| Crystal | Space group | Case | Method | Result |
|---|---|---|---|---|
| trigonal ordered Cd0.5Hg0.5S(11-20) surface | P3m1 | 6.3 Å slab | PBE+D3(BJ) | ionization potential 5.9 eV |
| cubic LuReNiAl | F-43m | - | PET-OMat-S (machine-learned potential) | shear modulus (Hill average) 40.92 GPa; Young's modulus (Hill average) 111.1 GPa; elastic constant C11 170.4 GPa; elastic constant C12 109.3 GPa; elastic constant C44 49.80 GPa; Poisson's ratio (Hill average) 0.357 |
| monoclinic ReMoS2Se2 | C2/m | nanosheet, 1 ML | PBE+D3(BJ) | density of states within about 0.2 eV of the Fermi level 0.482 states/eV per atom |
| rocksalt MgSe(001) surface | Fm-3m | 8.2 Å slab | HSE06@PBE | ionization potential 5.9 eV |